formula; case; method; remark; result
amorphous gallium-zinc oxide (2:1 Ga:Zn); "Ga atom (neighbours O at 1.83, 1.87, 1.89 and 1.96 Å; nearest metal Zn at 2.76 Å; 1.63 Å from the defect) at an O vacancy (charge +1; the missing O was bonded to 3 Ga; nearest metals Ga at 1.6 Å, Ga at 1.8 Å, Ga at 1.9 Å, Ga at 3.3 Å and Zn at 3.5 Å)"; r2SCAN meta-GGA; "a learned potential made the glass; it may ionize in a larger cell; this form is never the stable one in HSE06"; "s-projected atomic spin population (PAW sphere) 0.024 electrons; p component of the local spin magnetization in the PAW sphere 0.024 electrons; local d spin magnetization in the PAW sphere 0.008 electrons"
a-InGaZnO4 cooled at a rate of 270 × 10¹² K/s; "Ga atom (neighbours O at 1.86, 1.87, 1.88 and 1.89 Å; nearest metal Ga at 3.10 Å; 4.35 Å from the defect) at an O vacancy holding one H (charge 0; as H on metal; the missing O was bonded to 2 In and 1 Ga; nearest metals In at 2.0 Å, Zn at 2.2 Å, Zn at 2.6 Å, Zn at 2.7 Å and Ga at 2.9 Å)"; r2SCAN meta-GGA; "a learned potential made the glass; it may ionize in a larger cell"; "s-projected atomic spin population (PAW sphere) 0.002 electrons; p component of the local spin magnetization in the PAW sphere 0.001 electrons; local d spin magnetization in the PAW sphere 0.000 electrons"
amorphous phase of In-Ga-Zn-O with 1:3:2 cation stoichiometry; "Zn atom (neighbours O at 1.91, 1.97, 2.00 and 2.31 Å; nearest metal Ga at 2.82 Å; 2.06 Å from the defect) at an O vacancy (charge +1; the missing O was bonded to 2 Ga and 1 Zn; nearest metals Ga at 1.8 Å, Ga at 1.8 Å, Zn at 2.1 Å, Ga at 2.9 Å and Zn at 3.5 Å)"; r2SCAN meta-GGA; "a learned potential made the glass; this form is never the stable one in HSE06"; "s-projected atomic spin population (PAW sphere) -0.002 electrons; p component of the local spin magnetization in the PAW sphere 0.010 electrons; local d spin magnetization in the PAW sphere 0.015 electrons"
amorphous gallium-zinc oxide (1:1 Ga:Zn); "Ga atom (neighbours O at 1.89, 1.95, 1.95, 1.95 and 2.01 Å; nearest metal Ga at 3.10 Å; 2.7 Å from the defect) at interstitial H (charge 0; as H on metal; nearest metals Zn at 1.8 Å, Ga at 2.6 Å, Ga at 2.7 Å, Ga at 2.8 Å and Ga at 2.9 Å)"; HSE06 on r2SCAN geometries; "a learned potential made the glass; this form is never the stable one in HSE06"; "s-projected atomic spin population (PAW sphere) -0.001 electrons; p component of the local spin magnetization in the PAW sphere -0.001 electrons; local d spin magnetization in the PAW sphere 0.000 electrons"
amorphous In-Ga-Zn oxide (In:Ga:Zn = 4:1:1); "In atom (neighbours O at 2.04, 2.07, 2.10, 2.23 and 2.30 Å; nearest metal Ga at 3.26 Å; 2.69 Å from the defect) at interstitial H (charge 0; as H on metal; nearest metals In at 2.2 Å, In at 2.6 Å, Ga at 2.6 Å, In at 2.7 Å and In at 3.0 Å)"; LAK on r2SCAN geometries; "a learned potential made the glass; the structure isn't a minimum in HSE06; this form is never the stable one in HSE06"; "s-projected atomic spin population (PAW sphere) -0.002 electrons; p component of the local spin magnetization in the PAW sphere -0.004 electrons; local d spin magnetization in the PAW sphere -0.001 electrons"
amorphous In-Ga oxide (In:Ga = 1:1); "O atom (neighbours In at 2.09 Å (which has 5 O), In at 2.12 Å (5 O), In at 2.14 Å (6 O); 2.78 Å from the defect) at an O vacancy holding two H (charge +1; as H2; the missing O was bonded to 3 Ga; nearest metals Ga at 1.8 Å, Ga at 2.2 Å, Ga at 2.3 Å, Ga at 3.3 Å and In at 3.4 Å)"; HSE06 on r2SCAN geometries; "a learned potential made the glass; it may ionize in a larger cell; this form is never the stable one in HSE06"; "s-projected atomic spin population (PAW sphere) 0.007 electrons; p component of the local spin magnetization in the PAW sphere 0.028 electrons"
amorphous gallium-zinc oxide (5:1 Ga:Zn); "Ga atom (neighbours O at 1.86, 1.88 and 1.88 Å; H at 1.71 Å; nearest metal Ga at 2.74 Å; 1.57 Å from the defect) at an O vacancy holding one H (charge 0; as H on metal; the missing O was bonded to 3 Ga; nearest metals Ga at 1.6 Å, Ga at 1.8 Å, Ga at 2.0 Å, Ga at 3.5 Å and Ga at 3.5 Å)"; r2SCAN meta-GGA; "a learned potential made the glass; the structure isn't a minimum in HSE06; this form is never the stable one in HSE06"; "s-projected atomic spin population (PAW sphere) 0.017 electrons; p component of the local spin magnetization in the PAW sphere 0.038 electrons; local d spin magnetization in the PAW sphere 0.025 electrons"
amorphous In-Ga-Zn oxide (In:Ga:Zn = 1:4:1); "In atom (neighbours O at 2.04, 2.08, 2.09, 2.13 and 2.16 Å; nearest metal Ga at 2.89 Å; 4.88 Å from the defect) at an O vacancy (charge +1; the missing O was bonded to 1 In, 1 Ga and 1 Zn; nearest metals Ga at 1.7 Å, In at 2.0 Å, Zn at 2.5 Å, Ga at 3.2 Å and Ga at 3.5 Å)"; HSE06 on r2SCAN geometries; "a learned potential made the glass; this form is never the stable one in HSE06"; "s-projected atomic spin population (PAW sphere) 0.002 electrons; p component of the local spin magnetization in the PAW sphere 0.001 electrons; local d spin magnetization in the PAW sphere 0.001 electrons"
amorphous gallium-zinc oxide (1:5 Ga:Zn); "O atom (neighbours Zn at 1.94 Å (which has 3 O), Zn at 2.01 Å (5 O), Zn at 2.01 Å (4 O), Zn at 2.06 Å (4 O); 2.79 Å from the defect) at an O vacancy (charge +1; the missing O was bonded to 4 Zn; nearest metals Zn at 1.8 Å, Zn at 1.9 Å, Zn at 2.4 Å, Zn at 3.0 Å and Zn at 3.1 Å)"; LAK on r2SCAN geometries; "a learned potential made the glass; this form is never the stable one in HSE06"; "s-projected atomic spin population (PAW sphere) 0.004 electrons; p component of the local spin magnetization in the PAW sphere 0.047 electrons"
amorphous In-Ga-Zn oxide (In:Ga:Zn = 2:1:3); "In atom (neighbours O at 2.09, 2.11, 2.11, 2.14 and 2.22 Å; nearest metal Zn at 3.15 Å; 2.44 Å from the defect) at an O vacancy (charge +1; the missing O was bonded to 2 In, 1 Ga and 1 Zn; nearest metals In at 2.4 Å, In at 2.4 Å, Zn at 2.5 Å, Ga at 2.7 Å and Ga at 3.2 Å)"; r2SCAN meta-GGA; "a learned potential made the glass; it may ionize in a larger cell; this form is never the stable one in HSE06"; "s-projected atomic spin population (PAW sphere) 0.006 electrons; p component of the local spin magnetization in the PAW sphere 0.004 electrons; local d spin magnetization in the PAW sphere 0.001 electrons"
amorphous phase of In-Ga-Zn-O with 1:1:2 cation stoichiometry; "In atom (neighbours O at 2.11, 2.11, 2.19, 2.23 and 2.32 Å; nearest metal Zn at 2.95 Å; 2.37 Å from the defect) at an O vacancy (charge +1; the missing O was bonded to 3 In and 1 Zn; nearest metals In at 2.0 Å, Zn at 2.0 Å, In at 2.4 Å, In at 2.8 Å and Zn at 3.7 Å)"; LAK on r2SCAN geometries; "a learned potential made the glass; this form is never the stable one in HSE06"; "s-projected atomic spin population (PAW sphere) 0.009 electrons; p component of the local spin magnetization in the PAW sphere 0.009 electrons; local d spin magnetization in the PAW sphere 0.004 electrons"
amorphous Ga2O3; "Ga atom (neighbours O at 1.84, 1.85, 1.86 and 1.87 Å; nearest metal Ga at 2.93 Å; 2.75 Å from the defect) at interstitial H (charge 0; as H on metal; nearest metals Ga at 1.8 Å, Ga at 2.3 Å, Ga at 2.7 Å, Ga at 3.0 Å and Ga at 3.0 Å)"; LAK on r2SCAN geometries; "a learned potential made the glass; this form is never the stable one in HSE06"; "s-projected atomic spin population (PAW sphere) -0.004 electrons; p component of the local spin magnetization in the PAW sphere -0.005 electrons; local d spin magnetization in the PAW sphere 0.002 electrons"
amorphous In-Ga oxide (In:Ga = 2:1); "In atom (neighbours O at 1.95, 2.03, 2.04 and 2.07 Å; nearest metal In at 3.12 Å; 4.68 Å from the defect) at an O vacancy (charge +1; the missing O was bonded to 2 In and 1 Ga; nearest metals Ga at 1.9 Å, In at 2.0 Å, In at 2.7 Å, In at 3.3 Å and In at 3.5 Å)"; LAK on r2SCAN geometries; "a learned potential made the glass; it may ionize in a larger cell; this form is never the stable one in HSE06"; "s-projected atomic spin population (PAW sphere) 0.002 electrons; p component of the local spin magnetization in the PAW sphere 0.001 electrons; local d spin magnetization in the PAW sphere 0.000 electrons"
amorphous gallium-zinc oxide (1:2 Ga:Zn); "O atom (neighbours Ga at 1.85 Å (which has 4 O), Zn at 1.98 Å (4 O), Zn at 2.05 Å (3 O), Zn at 2.13 Å (3 O); 3.21 Å from the defect) at an O vacancy (charge +1; the missing O was bonded to 1 Ga and 3 Zn; nearest metals Zn at 2.0 Å, Zn at 2.1 Å, Zn at 2.3 Å, Zn at 3.0 Å and Ga at 3.0 Å)"; r2SCAN meta-GGA; "a learned potential made the glass; this form is never the stable one in HSE06"; "s-projected atomic spin population (PAW sphere) 0.005 electrons; p component of the local spin magnetization in the PAW sphere 0.059 electrons"
amorphous phase of In-Ga-Zn-O with 1:2:1 cation stoichiometry; "Ga atom (neighbours O at 1.84, 1.85 and 1.91 Å; nearest metal Zn at 2.71 Å; 1.87 Å from the defect) with the most spin in its sphere at an O vacancy (charge +1; the missing O was bonded to 2 In and 1 Ga; nearest metals Ga at 1.9 Å, In at 2.2 Å, In at 2.3 Å, Zn at 2.9 Å and In at 3.7 Å)"; r2SCAN meta-GGA; "a learned potential made the glass; this form is never the stable one in HSE06"; "s-projected atomic spin population (PAW sphere) 0.084 electrons; p component of the local spin magnetization in the PAW sphere 0.088 electrons; local d spin magnetization in the PAW sphere 0.006 electrons"
amorphous phase of In-Ga-Zn-O with 1:3:6 cation stoichiometry; "Zn atom (neighbours O at 1.90, 1.92 and 2.01 Å; nearest metal Ga at 2.83 Å; 2.14 Å from the defect) at an O vacancy (charge +1; the missing O was bonded to 1 Ga and 3 Zn; nearest metals Ga at 1.8 Å, Zn at 1.9 Å, Zn at 2.1 Å, Zn at 2.6 Å and Zn at 3.3 Å)"; LAK on r2SCAN geometries; "a learned potential made the glass; this form is never the stable one in HSE06"; "s-projected atomic spin population (PAW sphere) 0.004 electrons; p component of the local spin magnetization in the PAW sphere 0.018 electrons; local d spin magnetization in the PAW sphere 0.016 electrons"
amorphous indium-gallium oxide (1:2 In:Ga); "H atom (neighbours Ga at 1.79 Å (which has 3 O), Ga at 2.16 Å (4 O); nearest O at 2.32 and 2.51 Å; H at 0.910 Å) at an O vacancy holding two H (charge +1; as H2; the missing O was bonded to 4 Ga; nearest metals Ga at 1.9 Å, Ga at 2.2 Å, Ga at 2.3 Å, Ga at 2.3 Å and Ga at 3.3 Å)"; r2SCAN meta-GGA; "a learned potential made the glass; this form is never the stable one in HSE06"; s-projected atomic spin population (PAW sphere) 0.030 electrons
amorphous phase of In-Ga-Zn-O with 2:3:1 cation stoichiometry; "O atom (neighbours Ga at 1.86 Å (which has 4 O), In at 2.13 Å (6 O), In at 2.18 Å (5 O); 3.17 Å from the defect) at an O vacancy (charge +1; the missing O was bonded to 1 In, 2 Ga and 1 Zn; nearest metals Ga at 1.8 Å, Ga at 2.3 Å, In at 2.3 Å, Zn at 2.8 Å and Ga at 3.4 Å)"; HSE06 on r2SCAN geometries; "a learned potential made the glass; this form is never the stable one in HSE06"; "s-projected atomic spin population (PAW sphere) 0.003 electrons; p component of the local spin magnetization in the PAW sphere 0.048 electrons"
amorphous In-Ga-Zn oxide (In:Ga:Zn = 3:2:1); "O atom (neighbours Zn at 2.01 Å (which has 4 O), In at 2.14 Å (6 O), In at 2.16 Å (5 O), Ga at 2.32 Å (4 O); 2.41 Å from the defect) at an O vacancy (charge +1; the missing O was bonded to 1 In, 1 Ga and 2 Zn; nearest metals Ga at 1.9 Å, Zn at 2.2 Å, Zn at 2.2 Å, In at 2.4 Å and In at 3.5 Å)"; HSE06 on r2SCAN geometries; "a learned potential made the glass; it may ionize in a larger cell; this form is never the stable one in HSE06"; "s-projected atomic spin population (PAW sphere) 0.010 electrons; p component of the local spin magnetization in the PAW sphere 0.083 electrons"
amorphous phase of In-Ga-Zn-O with 1:1:4 cation stoichiometry; "Zn atom (neighbours O at 1.90, 1.97, 2.05 and 2.06 Å; H at 1.78 Å; nearest metal Zn at 2.96 Å; 1.78 Å from the defect) at interstitial H (charge 0; as H on metal; nearest metals Zn at 1.8 Å, Zn at 1.8 Å, Ga at 3.1 Å, In at 3.1 Å and Zn at 3.2 Å)"; LAK on r2SCAN geometries; "a learned potential made the glass; the structure isn't a minimum in HSE06; this form is never the stable one in HSE06"; "s-projected atomic spin population (PAW sphere) -0.013 electrons; p component of the local spin magnetization in the PAW sphere -0.001 electrons; local d spin magnetization in the PAW sphere 0.079 electrons"
amorphous indium-gallium oxide (3:1 In:Ga); "O atom (neighbours In at 2.04 Å (which has 4 O), In at 2.12 Å (5 O), In at 2.22 Å (6 O); 2.57 Å from the defect) at an O vacancy (charge +1; the missing O was bonded to 3 In and 1 Ga; nearest metals Ga at 1.9 Å, In at 2.1 Å, In at 2.4 Å, In at 2.5 Å and In at 3.7 Å)"; r2SCAN meta-GGA; "a learned potential made the glass; this form is never the stable one in HSE06"; "s-projected atomic spin population (PAW sphere) 0.006 electrons; p component of the local spin magnetization in the PAW sphere 0.063 electrons"
amorphous phase of In-Ga-Zn-O with 2:1:1 cation stoichiometry; "O atom (neighbours Ga at 1.85 Å (which has 4 O), Ga at 1.89 Å (4 O), In at 2.40 Å (6 O); 2.05 Å from the defect) at an O vacancy (charge +1; the missing O was bonded to 1 In, 1 Ga and 1 Zn; nearest metals Zn at 1.7 Å, Ga at 2.0 Å, In at 2.2 Å, Ga at 2.8 Å and Zn at 3.5 Å)"; LAK on r2SCAN geometries; "a learned potential made the glass; it may ionize in a larger cell; this form is never the stable one in HSE06"; "s-projected atomic spin population (PAW sphere) 0.005 electrons; p component of the local spin magnetization in the PAW sphere 0.048 electrons"
amorphous indium-zinc oxide (2:1 In:Zn); "In atom (neighbours O at 2.06, 2.11, 2.12, 2.15 and 2.20 Å; nearest metal In at 3.13 Å; 2.78 Å from the defect) at interstitial H (charge 0; as H on metal; nearest metals Zn at 1.7 Å, Zn at 2.4 Å, In at 2.8 Å, In at 3.1 Å and Zn at 3.2 Å)"; LAK on r2SCAN geometries; "a learned potential made the glass; the structure isn't a minimum in HSE06; this form is never the stable one in HSE06"; "s-projected atomic spin population (PAW sphere) -0.002 electrons; p component of the local spin magnetization in the PAW sphere -0.002 electrons; local d spin magnetization in the PAW sphere 0.000 electrons"